Q: What does vdW-DF2 give for a two-dimensional structure of Pt2SSe3 (Pm) (layer count 2) (remark: doubtful)?
A: The IP is 5.73 eV.

Q: What does DFT (r2SCAN) give for the (11-20) surface of NaCu4S4 (P-3m1) (7.5 Å film)?
A: The vacuum work function is 4.93 eV.

Task: estimate the DFT (LDA) result for the (110) surface of TiRhCoSn (F-43m) (6.5 Å film) (remark: not the ground state).
Answer: magnetization M 0.00 μB per atom

Task: estimate the MACE-MPA-0 (machine-learned potential) result for Ba8Zn3HgO12 (P1).
Answer: E_mix (ref. Ba2ZnO3 and Ba2HgO3, both C2/c) 6.240 meV/atom

Task: estimate the DFT (PBEsol) result for the (10-10) Ni2Cu3Al3 surface (P-62m) (11.2 Å thick).
Answer: DOS near EF (about ±0.2 eV) 0.482 states/eV per atom

Task: estimate the r2SCAN+SOC result for the (10-10) surface of NbCu2 (P63/mmc) (8.4 Å film).
Answer: vacuum work function 4.12 eV

Q: What does r2SCAN+SOC give for the point defect As_{Si} (site 4 of 4) in NbW3Si8 (P4/mmm) (1 out of 32)?
A: The DOS near EF (about ±0.4 eV) is 0.182 states/eV per atom.

Q: What does PET-OMat-S (machine-learned potential) give for Sc5Ru4Pt (P4/mmm)?
A: The arithmetic mean of the Voigt and Reuss shear moduli is 48.37 GPa, the modulus of elasticity (Hill average) is 129.9 GPa, the c11 is 215.6 GPa, the c12 is 101.7 GPa, the c13 is 96.42 GPa and the c33 is 220.9 GPa.

Q: What does hybrid DFT (HSE06) give for the point defect Sb_{Ge} in Sc4Ge2O (I4/mmm) (1 out of 10)?
A: The DOS near EF (about ±0.4 eV) is 0.607 states/eV per atom.

Task: estimate the r2SCAN+D3(BJ) result for a neutral S vacancy (site 2 of 6) in Sn2S3Te (P1) (24-atom cell, from the pure elements).
Answer: E_form 1.99 eV

Task: estimate the DFT (r2SCAN) result for the (1 0 0) Nb2Pd surface (Fmmm) (7.2 Å thick).
Answer: DOS near EF (about ±0.2 eV) 0.931 states/eV per atom

Task: estimate the DFT (r2SCAN) result for the point defect O_{N} (site 4 of 6) in Hf3Ta2NbN6 (P3m1) (1 out of 24).
Answer: substitution energy -0.96 eV

Q: What does hybrid DFT (HSE06) give for the (1 1 0) Ti4Ga5Sn surface (P4/m) (4.5 Å thick) (remark: doubtful: it includes the strain energy of another functional's geometry)?
A: The E_surf is 2.01 J/m2.

Task: estimate the DFT (r2SCAN) result for Zr2AlN (R-3m).
Answer: DOS near EF (about ±0.4 eV) 0.375 states/eV per atom

Q: What does DFT (LDA) give for RbMgSb (P4/nmm)?
A: The E_form is -0.63 eV atom⁻¹.

Task: estimate the PBEsol+D3(BJ) result for CdHgMgO3 (Cc).
Answer: calculated band gap 0.35 eV

Task: estimate the SevenNet-0 (machine-learned potential) result for ZnSnSiO5 (C2/c).
Answer: E_form -2.02 eV atom⁻¹

Q: What does r2SCAN+D3(BJ)+SOC give for the (1 1 0) Mg5LaAg4 surface (P4/mmm) (9.3 Å thick) (remark: doubtful: it includes the strain energy of another functional's geometry)?
A: The E_surf is 1.09 J/m2.

Task: estimate the vdW-DF3-opt2 result for the (3 1 1) Pd2Si surface (Fm-3m) (11.9 Å thick).
Answer: DOS near EF (about ±0.2 eV) 0.401 states/eV per atom

Task: estimate the SOGGA result for Mg2Cd2Te3S (Cm).
Answer: conduction-band effective mass 0.14 m_e

Task: estimate the DFT (PBEsol) result for the (1 0 1) Y3ScAg2 surface (P4/mmm) (13.6 Å thick).
Answer: E_surf 1.26 J/m2

Q: What does DFT (PBEsol) give for the point defect Mo_{V}^{×} in Ta2V3Mo (R-3m) (supercell size: 24 atoms)?
A: The DOS near EF (about ±0.4 eV) is 0.627 states/eV per atom.

Q: What does hybrid DFT (HSE06) give for the point defect Sn_{Si} (site 1 of 3) in breyite (CaSiO3) (P-1) (1 out of 6)?
A: The substitution energy is 5.49 eV.

Task: estimate the DFT (r2SCAN) result for the point defect V_{Al}^{×} (site 4 of 4) in InGaAl4As6 (P3m1) (48-atom supercell, elemental reference states) (remark: doubtful).
Answer: E_form 4.03 eV

Q: What does DFT (r2SCAN) give for the point defect Zr_{As}^{×} in ZrIrAs (Imm2) (24-atom supercell, elemental reference states)?
A: The E_form is 1.07 eV.

Task: estimate the DFT (r2SCAN) result for a neutral Au vacancy in AuGeAs2 (I-42d) (32-atom cell).
Answer: DOS near EF (about ±0.4 eV) 0.446 states/eV per atom

Task: estimate the DFT (LDA) result for the point defect V_{Ga}^{×} (4-fold site) in CaAg2Ga2 (P4/nmm) (supercell size: 30 atoms).
Answer: DOS near EF (about ±0.4 eV) 0.467 states/eV per atom

Task: estimate the optB88-vdW result for Sb substituting for Sn in CaLaPt4Sn2 (P-6m2) (1 in 8).
Answer: DOS near EF (about ±0.4 eV) 0.500 states/eV per atom

Q: What does hybrid DFT (HSE06) give for the point defect Si_{N} (site 3 of 7) in Sc3In2Ga2N7 (R3m) (Si doping level: 14.3%) (remark: doubtful)?
A: The total magnetic moment per cell is 0.000 μ_B and the highest spin magnetic moment among all atomic sites is 0.000 μ_B.

Q: What does hybrid DFT (HSE06) give for a neutral Li-on-Ni antisite in Li3SbNi2O6 (C2/m) (36-atom cell)?
A: The calculated electronic gap between occupied and empty levels is 2.023 eV, the total magnetic moment per cell is 9 μ_B and the highest spin magnetic moment among all atomic sites is 1.725 μ_B.

Task: estimate the DFT (r2SCAN) result for Au substituting for Cu (next to 8 Al) in Pt2NiCu2Al7 (Cm) (25% Au).
Answer: DOS near EF (about ±0.4 eV) 0.395 states/eV per atom

Q: What does SevenNet-l3i5 (machine-learned potential) give for LaNiSiN (P4/nmm)?
A: The cell volume per atom is 15.5 Å^3/atom.